Simulation summary

an extra Y atom in hydrogenated amorphous silicon carbide (SiC:H) with 42% H (mean over cells' lowest sites) was studied in DFT (r2SCAN) (remark: not checked against measurements; the glass is a bond-switching model; charge or spin leaves the guest in some cells), where its charge-state transition level (0/+) referenced to the VBM equals 1.75 eV.
Within rev-vdW-DF2, the band of the Hf-O stretch of OH bonded to Hf (the higher in wavenumber of 2 such; one mode per cell) at the reacting site before the step Hf-O-H* + SiMe3(NMe2) → Hf-O-SiMe3* + HNMe2 (earlier: HfCl4 binds at O-H and loses Cl as HCl, then H2O replaces the grafted group's Cl with OH, releasing HCl (three times)) on (101) surface of α-cristobalite SiO₂ with 4.9 Q³ silanols/nm² (1.6 nm² cell) is found to have a mean internuclear distance r of the bonds taking part in the stretch of 1.928 Å.
Within r2SCAN+rVV10, the etch step Cl2(g) → Cl (on a further Si and a further Si) + Cl (on the site's own Si), with the surface's Si-Si parted (the first reaction of Cl2 near the Si-Si back bond of (*Si)2SiF2; once the site has reacted with 1 F2) on Si(100)-2×1 with the dangling bond of every dimer atom saturated by one F (1.18 nm² cell) is found to have a dipole change Δμ per cell along the outward surface normal (TS minus starting surface) of -0.13 e Å and a change in outward dipole moment per cell from the initial surface to the adsorbed products of -0.08 e Å.
Mg on Zr's site next to N on O's site in monoclinic ZrO2 (P21/c) (charge 0, at a 3-fold site of O, C1 symmetry) was studied in PBEsol at r2SCAN's lattice, where its N-O bond distance at the defect site equals 1.364 Å.
the reaction Rh(acac)(cod)* → Rh(cod)* + acac* on Rh(111) precovered with 2.5 CH3 per nm² (1.57 nm² cell, acac: acetylacetonate, cod: 1,5-cyclooctadiene) was studied in harmonic transition-state theory on optB88-vdW//rev-vdW-DF2 (remark: the same calculation in rev-vdW-DF2 missed its lab check on clean surfaces' barriers; the layer rearranges into a higher form than its reference, and a lower one may exist; the search may have missed a lower arrangement of the layer; any barrier to entering the layer is left out; DFT didn't follow the whole path; may be too fast, as any rise to the separated fragments isn't counted), where its log10(reaction probability per collision from the gas) at 300 °C, site blocking by the layer ignored equals 0.0.
the reaction SiCl4* → SiCl3* + Cl* on Ni/Si-terminated NiSi(111) precovered with 6.9 CO per nm² (1.16 nm² cell) was studied in harmonic transition-state theory on RPBE//rev-vdW-DF2 (remark: the surface itself rearranges; may be too fast, as any rise to the separated fragments isn't counted), where its log10(reaction probability per collision from the gas) at 300 °C, site blocking by the layer ignored equals -30.1.
Within LAK on r2SCAN geometries, an In atom (bonded to 5 O and 1 H; to 7 O without the defect; 1.92 Å from the defect) at an O vacancy holding one H (charge +1; as H on metal; the missing O was bonded to 2 In and 2 Ga; nearest metals In at 2.1 Å, Ga at 2.2 Å, Ga at 2.4 Å, In at 2.5 Å and Zn at 2.9 Å) in amorphous In-Ga-Zn oxide (In:Ga:Zn = 2:3:1) (remark: such values missed their lab check, which had only other elements; a learned potential made the glass) is found to have a C_Q(¹¹⁵In) of -146 MHz.
Within HSE06 ΔSCF on r2SCAN+rVV10 geometries, a surface Zn atom (bonded to 3 O, and to O of the adsorbate; 1.4 Å below the adsorbate-free surface's top heavy atom) beside intact adsorbed iPrOH on hydroxylated w-ZnO(0001) with a bridging OH coverage of 5.6 nm⁻² (coverage 0.92 per nm²) (remark: the slab has an unscreened polarization field; the slab's own field lowers the top's lines by roughly 0.2 eV against the substrate's; at best metastable, as a reacted form is lower; a bond of the surface opens) is found to have a Zn 2p3/2 core-level shift with respect to the substrate line of 0.20 eV.
Within r2SCAN on HSE06 geometries, Ga-site Hf paired with Ga-site Zn in β-gallia (charge +1, spin 1/2, on the Ga site with 4 O at a mean 1.84 Å and the Ga site with 6 O at a mean 2.00 Å, about C1 symmetry, nucleus: Ga with 4 O at 1.83 to 1.88 Å, 3.26 Å from the atom with the most spin) is found to have a C_Q(⁶⁹Ga) of 20.1 MHz and an integrated spin magnetization in the atom's Voronoi volume of -0.003 electrons.
A Hf atom (in C4H12HfN2; bonded to 2 N, and to 4 O of the surface) of the adsorbed product of the step Hf(NMe2)3* → Hf(NMe2)2* + NMe2* (earlier: Hf(NMe2)4 dissociates at its bond to NMe2) on clean anatase TiO₂(101) (coverage 0.86 per nm²) was studied in HSE06 ΔSCF on r2SCAN+rVV10 geometries (remark: its lab check passed, but had no case like this; its calibration, in a metal, may not carry over; the product may have lower forms; less sure for a transition metal in a compound), where its Hf 4f7/2 BE (vs. E_vac of the adsorbate-free surface, one-point calibration to experiment) equals 21.59 eV.
O-site As in alpha-aluminium oxide (net spin 1 μB at charge +4 and 0 μB at charge +3) was studied in HISS (remark: it has rearranged away from the named sites; an unsure charge correction; this method missed its lab check), where its charge-state transition level (3+/4+) referenced to the VBM equals 3.64 eV and its charge-state transition level (3+/4+) under the CBM equals 5.80 eV.
Within HSE06 on r2SCAN geometries, a Ga atom (bonded to 4 O; 3.21 Å from the defect) at an O vacancy holding two H (charge +2; as one H on metal and a hydroxyl; the missing O was bonded to 2 Ga and 1 Zn; nearest metals Ga at 1.7 Å, Ga at 1.9 Å, Zn at 2.3 Å, Zn at 2.7 Å and Ga at 3.4 Å) in amorphous Ga-Zn oxide (Ga:Zn = 1:1) (remark: such values missed their lab check; a learned potential made the glass) is found to have a NQCC C_Q for Ga-71 of 10.7 MHz.
Within DD-RSH-CAM, interstitial Zn in C (Fd-3m) (remark: a lower state may be missing; not converged with the cell's size; this method missed its lab check) is found to have an acceptor ionization energy (−/0) of 2.84 eV, a charge-state transition level (−/0) under the CBM of 2.72 eV, a charge-state transition level (2−/−) referenced to the VBM of 5.01 eV and a charge-state transition level (2−/−) under the CBM of 0.55 eV.
Within r2SCAN+rVV10, the removal of one surface atom as Ru(g) on initially bare Ru(0001), after adsorbing 4.0 I per nm² (0.76 nm² cell) (remark: not checked against measurements; an upper bound) is found to have a lowest removal energy found among the sites, with any ligands supplied by the surface of 8.28 eV.
Within ωB97M-V/SMD//B3LYP-D4, Si nitride Si-N bond cleavage by HF₂⁻ (Si(NHSiH₃)F₂-NHSiH₃ cluster, aqueous phase) (3 further explicit waters, etchant at 1 mol/L, associative path) (remark: this method missed its lab check) is found to have a G_rel of the 3rd TS (Si-O bond-forming step, T = 25 °C, zero at separated reactants) of 21.7 kJ mol⁻¹, a Gibbs free energy of the fourth intermediate (adduct) relative to the separated reactants at 25 °C of 0.8 kJ mol⁻¹ and a G_TS4 − ΣG(isolated reactants) at 25 °C (cleavage of the Si–N bond and transfer of H) of 5.4 kJ mol⁻¹.
Within ωB97M-V//r2SCAN+rVV10, the reaction NH3(g) + CH3* → NH2* + CH4(g) (exchange with a surface group; the molecule's H atom bonds to the surface group's C atom, and the rest of the molecule stays on the surface) at a surface Ga atom on otherwise uncovered (101̄0) surface of Al₀.₅Ga₀.₅N (a neighbouring N bears H, 1.27 nm² cell) (remark: not checked against measurements; a higher saddle may lie on the way; one random arrangement of the alloy; the barrier may be largely the molecule's release from another site; the saddle covers only a later part of the step; the saddle covers only part of the step) is found to have a backward barrier from the adsorbed products of 0.76 eV.